When the initial uptake of Mo(CO)6 after the inhibitor benzotriazole (100 Pa; a full layer wherever it stays) on clean molybdenum (110) versus OH-terminated amorphous SiO₂ (4.1 OH/nm²) (p_precursor = 10 Pa) is calculated with transition-state theory on rev-vdW-DF2//r²SCAN+rVV10 (no better than guessing on published processes) (remark: this method missed its lab check on sticking probabilities; first steps on ideal surfaces, not a film's selectivity; one patch of a glass that a learned potential made; the limits are for a further step that takes 1 s or no time; the slab has a lower form; this approach missed its lab check on selectivity; uptake on Mo(110) is rough; uptake on SiO2 may be too low), the lower limit of log10 of the uptake rate on Mo(110) over that on SiO2 (250 °C) is 10.0, the lower limit of log10 of the uptake rate on Mo(110) over that on SiO2 (350 °C) is 6.1, the upper limit of log10 of the uptake rate on Mo(110) over that on SiO2 (250 °C) is 13.4 and the upper limit of log10 of the uptake rate on Mo(110) over that on SiO2 (350 °C) is 11.6.